Computed values

Within r2SCAN+rVV10, a Ta atom (bonded to 4 N, and to O of the surface) of intact adsorbed Ta(NtBu)(NEt2)3 on clean α-Al2O3(0001) (coverage 0.73 per nm²) (remark: partly dissociated, with a bond stretched by over 18%) is found to have a shortest bond length Ta-N of 1.78 Å, a longest bond length Ta-N of 2.37 Å, a bond length Ta-O (to the surface) of 2.18 Å and a height above the adsorbate-free surface's top heavy atom of 2.3 Å. Within PBEsol, the band of the O-H stretch of OH bonded to Si (one mode per cell) at the reacting site before the step O-MoOCl3* + H2O → O-MoOCl2(OH)* + HCl (earlier: MoOCl4 binds at O-H and loses Cl as HCl) on α-cristobalite SiO2(101) surface with 4.9 single silanol groups per nm² (1.6 nm² cell) (remark: such values missed their lab check in r2SCAN+rVV10) is found to have a harmonic wavenumber of 3702 cm-1. Within PBE0-D3(BJ)//ωB97X-D3(BJ), the gas-phase ligand exchange Ru(Me-amd)2(CO)2 + AlCl3 → Ru(Me-amd)Cl(CO)2 + Al(Me-amd)Cl2 (Me-amd: N,N'-dimethylacetamidinate) (remark: not checked against measurements) is found to have a transition-state enthalpy at 298 K (relative to the separated reactants, singlet path, step 1 of 2) of -140.8 kJ/mol. Within HSE06, the (Mg(Al)–O(N)) defect complex in 2H-aluminum nitride (charge +1, spin 1/2, about Cs symmetry, nucleus: O with 3 Al at 1.89 to 1.93 Å and 1 Mg at 2.02 Å, part of the defect, 3.36 Å from the atom with the most spin) is found to have an isotropic ¹⁷O hyperfine coupling a of 1.11 MHz, an axial ¹⁷O hyperfine coupling b (A∥ = a + 2b) of -0.59 MHz, a quadrupole coupling eQVzz/h of ¹⁷O of 1.80 MHz, a field-gradient asymmetry η of 0.07, a net spin on the atom (in its Voronoi cell) of 0.002 electrons and a net p spin on the atom (in its PAW sphere) of 0.002 electrons. An O atom (bonded to 4 In; 2.78 Å from the defect) at an O vacancy holding two H (charge 0; as two H on metals; the missing O was bonded to 2 In and 1 Zn; nearest metals Zn at 1.9 Å, In at 2.2 Å, In at 2.4 Å, Zn at 3.2 Å and In at 3.4 Å) in a-In-Zn-O (cation ratio In:Zn = 5:1) was studied in r²SCAN (remark: such values missed their lab check; a learned potential made the glass; the structure isn't a minimum in HSE06), where its quadrupole coupling C_Q of ¹⁷O equals 1.74 MHz and its field-gradient asymmetry η equals 0.19. Within rev-vdW-DF2, the reaction Ni(CH2CHCH2)2* → Ni(CH2CHCH2)* + CH2CHCH2* on Ni-terminated δ-Ni2Si(100) (axes b < a < c) precovered with 4.8 I per nm² (1.05 nm² cell) (remark: this method missed its lab check on clean surfaces' barriers; close to its periodic image, so may depend on the cell's size; the layer rearranges into a higher form than its reference, and a lower one may exist) is found to have an activation barrier from the adsorbed reactant of 0.37 eV. Within r2SCAN+rVV10//rev-vdW-DF2, SiH3 adsorbed on Si-terminated CoSi2(111) precovered with 2.7 Me-amd per nm² (1.49 nm² cell, Me-amd: N,N'-dimethylacetamidinate) (remark: the same calculation in rev-vdW-DF2 missed its lab check on clean surfaces; the layer has a lower arrangement that the search missed; the clean surface's cell may differ in width) is found to have a change in adsorption energy from the clean surface (positive if weaker) of -0.07 eV. A C atom (bonded to 3 H and C; one of 8 alike) of intact adsorbed Ti(OiPr)4 on bare Ru(0001) (coverage 0.63 per nm²) was studied in RPBE ΔSCF on r2SCAN+rVV10 geometries (remark: its lab check passed, but had no case like this), where its core-level C 1s binding energy (from the Fermi level, calibrated to one measured line) equals 284.95 eV. An O atom (neighbours Ga at 1.83 Å (which has 4 O), Ga at 1.85 Å (5 O), Zn at 1.97 Å (4 O), Ga at 2.31 Å (4 O); 3.03 Å from the defect) at an O vacancy (charge 0; the missing O was bonded to 1 In and 2 Ga; nearest metals Ga at 1.5 Å, Ga at 1.6 Å, In at 2.3 Å, Zn at 2.9 Å and Zn at 2.9 Å) in amorphous In-Ga-Zn oxide (In:Ga:Zn = 1:2:1) was studied in LAK with a full core hole on r2SCAN geometries (remark: such values missed their lab check; a learned potential made the glass), where its shift of the onset of the O K-edge absorption (relative to the same atom without the defect) equals -0.33 eV and its shift of the centroid of the O K-edge absorption (relative to the same atom without the defect) equals 0.09 eV. MgZnO2 (Pmc2₁) with 6.25% Si substitution for Zn (1.3×10²¹ cm⁻³) (ordered alloy, periodic array of neutral dopants, at the undoped r2SCAN lattice, site symmetry m) was studied in r²SCAN (remark: not checked against measurements), where its mean nearest-neighbor distance of Si equals 1.663 Å, its shortest nearest-neighbor distance of Si equals 1.662 Å, its longest nearest-neighbor distance of Si equals 1.666 Å, its displacement of Si from the lattice site equals 0.03 Å and its mean nearest-neighbor distance of the replaced atom in the undoped host equals 1.982 Å. the aqueous cleavage of the Si-Si bond of SiH(OSiH3)(SiH3)-SiH3 (a cluster model of silicon's native oxide) by HF2⁻ (3 further explicit waters, etchant at 1 mol/L, associative path) was studied in ωB97M-V/C-PCM//B3LYP-D4 (remark: this method missed its lab check), where its Gibbs energy barrier at 25 °C (largest rise from the reactants or any minimum reached first) equals 69.3 kJ/mol and its log10 of the Eyring rate per bond in s⁻¹ (25 °C, 1 mol/L of etchant) equals 0.7. A Ga atom (bonded to 4 O; 3.48 Å from the defect) at an O vacancy holding one H (charge -1; as H on metal; the missing O was bonded to 1 In, 2 Ga and 1 Zn; nearest metals Ga at 1.8 Å, In at 1.9 Å, Ga at 2.3 Å, Zn at 2.3 Å and Ga at 3.5 Å) in a-In–Ga–Zn–O with cation ratio In:Ga:Zn = 3:2:1 was studied in r²SCAN (remark: not checked against measurements; a learned potential made the glass; metals trap two of the electrons, and in HSE06 such forms are almost never as stable as charge +1; without the cell's charged background, about 0.2 eV higher per unit of positive charge; with the core hole its sign may differ), where its initial-state Ga 1s binding-energy shift (relative to its element's mean in the defect-free film) equals -0.02 eV and its initial-state Ga 1s binding-energy shift (relative to the same atom without the defect) equals 0.00 eV. Within ωB97M-V//ωB97X-D3(BJ) (ωB97X-V for some structures), the bimolecular gas-phase insertion step SiF2 + W(CH3)6 → W(SiF2CH3)(CH3)5 (remark: this method missed its lab check on activation energies) is found to have an activation enthalpy at 298 K (from separated reactants, singlet path) of 0.1 kJ/mol. the reactant complex of the gas-phase ligand exchange ReF6 + AlH3 → ReHF5 + AlH2F (doublet) was studied in ωB97X-D3(BJ), where its Re-F distance (bond that the reaction breaks) equals 1.90 Å, its Re-F Mayer bond order (bond that the reaction breaks) equals 0.77, its Al-H distance (bond that the reaction breaks) equals 1.59 Å, its Al-H Mayer bond order (bond that the reaction breaks) equals 0.94, its Re-H distance (bond that the reaction forms) equals 3.64 Å and its Re-H Mayer bond order (bond that the reaction forms) equals 0.00. Within ωB97M-V/SMD//B3LYP-D4, Ge-H scission by NH2O⁻ (aq., GeH(SiH3)2-H cluster for SiGe) (3 further explicit waters, etchant at 1 mol/L, direct path with no adduct) (remark: this method missed its lab check) is found to have a Gibbs energy of the reactant complex relative to the separated reactants (25 °C) of 27.5 kJ/mol, a Gibbs energy of the transition state relative to the separated reactants (Ge-O forms, Ge-H breaks and 2 H transfers, 25 °C) of 122.5 kJ/mol and a Gibbs energy of the product complex relative to the separated reactants (25 °C) of 26.0 kJ/mol. Within r2SCAN+rVV10, a ferroelectric Pca2_1 ZrO2(001) film sandwiched between W(110) electrodes under short-circuit conditions (8 cation planes thick, bcc W strained to fit the film, abrupt single-domain model, polarization counted from cubic fluorite, with 1 O removed for each outermost cation at its top interface, polarized toward the top interface, planes counted from the interface that the polarization points away from) (remark: not checked against measurements) is found to have a density of states at the Fermi level in cation plane 7 of 0.056 per eV per cation and a density of states at the Fermi level in cation plane 8 of 0.39 per eV per cation.